{"compound": "freestanding (101)-oriented tetragonal HfO₂ (P42/nmc) thin film with a thickness of 5 cation layers", "system": "indexed on a 3.6 × 3.6 × 5.2 Å cell, with 5 H2O taken up on each face per 45 Å² cell", "method": "r²SCAN+rVV10", "remark": "not checked against measurements; it may have no barrier to the lower form; some molecules are loosely bound and turn easily; sensitive to the arrangement of H; only metastable; the k-mesh can miss a band edge", "ionisation energy (mean of both faces) [eV]": 6.63, "electron affinity (mean of both faces) [eV]": 1.80, "theoretical band gap (counting any surface states) [eV]": 4.84}